First-principles data

PBEsol gives CsTlZn2P2 (space group P-3m1) a theoretical density of 5.878 g cm⁻³, an average nearest-neighbor distance ⟨dNN⟩ of 2.720 Å, a lattice constant a of 4.041 Å, a cell length c of 10.59 Å and an avg. NN distance at the Cs site (18 neighbors) of 3.819 Å. r2SCAN gives ZrScRu7 (space group Cm) a ΔEf of -0.12 eV per atom. r2SCAN gives hexagonal Mo4AlRuN2 (space group #187) (-1.5% strain along [11-20], no Poisson relaxation) an average nearest-neighbor distance ⟨dNN⟩ of 2.294 Å, a shortest center-to-vertex distance in the N coordination polyhedron of 2.130 Å and a first-shell N bond distance (max.) of 2.187 Å. r2SCAN predicts that SrHg2InBi (space group C2/m) (+2% biaxial strain in the (010) plane, other dimensions held) has a strain energy Es of 5.654 meV/atom and a half-trace of the in-plane stress tensor (compression negative) of 1.474 GPa. rMS-RPBEl gives orthorhombic CrMn3Ni2 (space group #38) ((001) biaxial strain, ε = +2.4%) a density of electronic states g(E) within roughly 0.2 eV on either side of the Fermi level of 1.346 states/eV per atom, a strain energy Es of 16.98 meV/atom and a half-trace of the in-plane stress tensor (compression negative) of 10.67 GPa. PET-MAD-S 1.6 (machine-learned potential) predicts that Nb3ZnIn2 (space group P4/mmm) (remark: without LO-TO splitting) has a highest-frequency Γ mode without LO–TO splitting of 234 1/cm. r2SCAN+D3(BJ) predicts that tetragonal SbICl6 (space group #113) (remark: doubtful) has a directionally averaged hole effective mass (harmonic mean) of 4.730 mₑ. SCAN predicts that cubic Cd3PbTe4 (space group #221) (remark: doubtful: it includes the strain energy of another functional's geometry) has a ΔEf of -0.31 eV per atom. PBEsol predicts that Hf4Ru5Li (space group P4/mmm) has a G_VRH of 77.24 GPa, an isotropic Young's modulus in the Voigt–Reuss–Hill (VRH) scheme of 203.7 GPa, an elastic constant C11 of 337.9 GPa, an elastic constant C12 of 120.0 GPa, an elastic constant C13 of 108.6 GPa and an elastic constant C33 of 330.7 GPa. PET-OMat-S (machine-learned potential) gives monoclinic Ge3Sn2SeTe4 (space group #8) a V/N of 29.6 Å³ per atom. LDA predicts that AlSBr (space group R3m) (remark: doubtful: it includes the strain energy of another functional's geometry) has a ΔEf of -1.26 eV per atom. r2SCAN predicts that hexagonal CrWPt6 (space group #187) (remark: doubtful: two programs disagree under PBEsol) has a density of electronic states g(E) within roughly 0.2 eV on either side of the Fermi level of 0.940 states/eV per atom. PBEsol predicts that orthorhombic CrCo3 (space group #47) has a ΔEf of 0.05 eV per atom. rev-vdW-DF2 gives rhombohedral Pb2SeBr2 (space group #166) a conduction-band effective mass of 0.26 mₑ. AM05 gives orthorhombic La4CoBiSb (space group #38) a density of electronic states g(E) within roughly 0.2 eV on either side of the Fermi level of 0.779 states/eV per atom. v2-sregTM gives CuAlS2 (space group R-3m) a directionally averaged hole effective mass (harmonic mean) of 0.777 mₑ. In experiments on CuAlS2 (I-42d), the hole mass is 1.1 m_e (single crystal, heavy holes, topmost valence band V1, from exciton translation mass 1.0-1.3, exciton reflectivity analysis).